Calculated properties

Crystal & Space group & Functional & Magnetic ions' share of the states at the poorer edge of the gap by DMFT, taken as 0 if there is no gap or a wide band sets it [%] \\
\hline
LaTiN2 & P4/nmm & PBEsol+DMFT at 600 K & 0.00 \\